Crystal & System & Method & Remark & Result \\
\hline
vapor-phase ligand metathesis of SiH(OCH$_3$)$_3$ with SiH$_4$ giving SiH$_2$(OCH$_3$)$_2$ and SiH$_3$OCH$_3$ & - & CCSD(T)//ωB97X-D3(BJ) & not checked against measurements & enthalpy change from reactants to products at 298 K 36.5 kJ/mol \\
the gas-phase protolysis SnClI + HI → SnI2 + HCl & - & PW6B95-D3(BJ)//ωB97X-D3(BJ) & - & enthalpy change from reactants to products at 298 K -18.0 kJ/mol \\
gas-phase ligand exchange Rh(acac)(cod) + SiCl$_4$ → Rh(cod)Cl + SiCl$_3$OC(CH$_3$)(CHC(CH$_3$)(O)) & acac: acetylacetonate, cod: 1,5-cyclooctadiene & PW6B95-D3(BJ)//ωB97X-D3(BJ) & not checked against measurements & enthalpy change from reactants to products at 298 K 62.2 kJ/mol \\
vapor-phase ligand metathesis of SiHBr$_3$ with AlH$_3$ giving SiH$_2$Br$_2$ and AlH$_2$Br & - & PW6B95-D3(BJ)//ωB97X-D3(BJ) & not checked against measurements & enthalpy change from reactants to products at 298 K -75.9 kJ/mol \\
the gas-phase oxidative addition MoHCp(CO)2 + Si2H6 → MoH(SiH3)2Cp(CO)2 & - & PBE0-D3(BJ)//ωB97X-D3(BJ) & the same calculation in ωB97M-V missed its lab check on transition metals' reaction enthalpies & enthalpy change from reactants to products at 298 K -171.2 kJ/mol \\
gas-phase reaction SiCl$_4$ + CH$_3$CH$_2$OH → SiCl$_3$OCH$_2$CH$_3$ + HCl & - & ωB97M-V//ωB97X-D3(BJ) & - & enthalpy change from reactants to products at 298 K -32.6 kJ/mol; ΔG of reaction at 100 °C and 1 bar -29.7 kJ/mol; ΔG of reaction at 200 °C and 1 bar -28.1 kJ/mol; ΔG of reaction at 300 °C and 1 bar -26.5 kJ/mol; ΔG of reaction at 400 °C and 1 bar -24.9 kJ/mol \\
gas-phase reaction of CuI with (CH₃)₂NNH₂ giving Cu(CH₃N(CH₃)NH) and HI & - & PBE0-D3(BJ)//ωB97X-D3(BJ) & the same calculation in ωB97M-V missed its lab check on transition metals' reaction enthalpies & enthalpy change from reactants to products at 298 K 152.6 kJ/mol \\
the gas-phase protolysis WO(NH2)3Cl + NH3 → WO(NH2)4 + HCl & - & PBE0-D3(BJ)//ωB97X-D3(BJ) & the same calculation in ωB97M-V missed its lab check on transition metals' reaction enthalpies & enthalpy change from reactants to products at 298 K 98.4 kJ/mol \\
the gas-phase silylation Ga(CH3)3 + Si2Cl6 → Ga(SiCl3)(CH3)2 + SiCl3CH3 & - & ωB97M-V//ωB97X-D3(BJ) & not checked against measurements & enthalpy change from reactants to products at 298 K -60.8 kJ/mol; ΔG of reaction at 100 °C and 1 bar -69.0 kJ/mol; ΔG of reaction at 200 °C and 1 bar -71.6 kJ/mol; ΔG of reaction at 300 °C and 1 bar -74.3 kJ/mol; ΔG of reaction at 400 °C and 1 bar -77.1 kJ/mol \\
gas-phase reaction Sn(CH$_3$)$_4$ + N$_2$H$_4$ → Sn(NH$_2$NH)(CH$_3$)$_3$ + CH$_4$ & - & PBE0-D3(BJ)//ωB97X-D3(BJ) & - & enthalpy change from reactants to products at 298 K -19.8 kJ/mol \\
gas-phase formation of VHCl₃ and SiH₃SiH₂Cl from VCl₄ and Si₂H₆ via ligand exchange & - & PW6B95-D3(BJ)//ωB97X-D3(BJ) & not checked against measurements & enthalpy change from reactants to products at 298 K 49.1 kJ/mol \\
the gas-phase protolysis RuCl4 + (CH3)3CNH2 → Ru((CH3)3CNH)Cl3 + HCl & - & PW6B95-D3(BJ)//ωB97X-D3(BJ) & the same calculation in ωB97M-V missed its lab check on transition metals' reaction enthalpies; a ground state's spin is unsure & enthalpy change from reactants to products at 298 K -41.2 kJ/mol \\
gas-phase oxidative addition Ir(C2H4)Cp + N2H4 → Ir(C2H4)(NH2)2Cp & - & PBE0-D3(BJ)//ωB97X-D3(BJ) & the same calculation in ωB97M-V missed its lab check on transition metals' reaction enthalpies & enthalpy change from reactants to products at 298 K -155.1 kJ/mol \\
vapor-phase ligand metathesis of RuOF$_4$ with AlI$_3$ giving RuOF$_3$I and AlFI$_2$ & - & ωB97M-V//ωB97X-D3(BJ) & not checked against measurements & enthalpy change from reactants to products at 298 K -108.8 kJ/mol; ΔG of reaction at 100 °C and 1 bar -118.1 kJ/mol; ΔG of reaction at 200 °C and 1 bar -121.0 kJ/mol; ΔG of reaction at 300 °C and 1 bar -123.9 kJ/mol; ΔG of reaction at 400 °C and 1 bar -126.9 kJ/mol \\
gas-phase reaction Ta(CH$_3$O)$_2$Cl$_3$ + CH$_3$OH → Ta(CH$_3$O)$_3$Cl$_2$ + HCl & - & ωB97M-V//ωB97X-D3(BJ) & this method missed its lab check on transition metals' reaction enthalpies & enthalpy change from reactants to products at 298 K -12.1 kJ/mol; ΔG of reaction at 100 °C and 1 bar -5.7 kJ/mol; ΔG of reaction at 200 °C and 1 bar -3.7 kJ/mol; ΔG of reaction at 300 °C and 1 bar -1.8 kJ/mol; ΔG of reaction at 400 °C and 1 bar 0.0 kJ/mol \\
Al(CH$_3$CH(CH$_3$)O)(CH$_3$)Cl(g) + HCl(g) → Al(CH$_3$CH(CH$_3$)O)Cl$_2$(g) + CH$_4$(g) & - & r2SCAN-D4//ωB97X-D3(BJ) & - & enthalpy change from reactants to products at 298 K -147.9 kJ/mol \\
the gas-phase ligand exchange SnCl4 + SiF4 → SnCl3F + SiClF3 & - & r2SCAN-D4//ωB97X-D3(BJ) & not checked against measurements & enthalpy change from reactants to products at 298 K 82.6 kJ/mol \\
gas-phase ligand exchange via proton transfer IrCl₃ + CH₃CH(CH₃)OH → Ir(CH₃CH(CH₃)O)Cl₂ + HCl & - & CCSD(T)//ωB97X-D3(BJ) & the same calculation in ωB97M-V missed its lab check on transition metals' reaction enthalpies; strong spin-orbit coupling is left out & enthalpy change from reactants to products at 298 K -2.8 kJ/mol \\
gas-phase formation of WBr₄Cl and BBrCl₂ from WBr₅ and BCl₃ via ligand exchange & - & PBE0-D3(BJ)//ωB97X-D3(BJ) & not checked against measurements; strong spin-orbit coupling is left out & enthalpy change from reactants to products at 298 K 12.5 kJ/mol \\
the gas-phase protolysis SiH2Cl2 + H2 → SiH3Cl + HCl & - & PW6B95-D3(BJ)//ωB97X-D3(BJ) & - & enthalpy change from reactants to products at 298 K 83.7 kJ/mol \\
the gas-phase protolysis TiBr4 + CH3C(O)OH → Ti(CH3C(O)O)Br3 + HBr & - & PW6B95-D3(BJ)//ωB97X-D3(BJ) & the same calculation in ωB97M-V missed its lab check on transition metals' reaction enthalpies & enthalpy change from reactants to products at 298 K 10.7 kJ/mol \\
the gas-phase protolysis Al(NH2)2F + NH3 → Al(NH2)3 + HF & - & r2SCAN-D4//ωB97X-D3(BJ) & - & enthalpy change from reactants to products at 298 K 106.5 kJ/mol \\
gas-phase Ir(C$_2$H$_4$)(acac) + SiH$_2$Cl$_2$ oxidative addition yielding IrH(SiHCl$_2$)(C$_2$H$_4$)(acac) & acac: acetylacetonate & r2SCAN-D4//ωB97X-D3(BJ) & the same calculation in ωB97M-V missed its lab check on transition metals' reaction enthalpies & enthalpy change from reactants to products at 298 K -277.5 kJ/mol \\
gas-phase oxidative addition Rh(C2H4)Cp + Cl2 → Rh(C2H4)CpCl2 & - & r2SCAN-D4//ωB97X-D3(BJ) & the same calculation in ωB97M-V missed its lab check on transition metals' reaction enthalpies & enthalpy change from reactants to products at 298 K -336.5 kJ/mol \\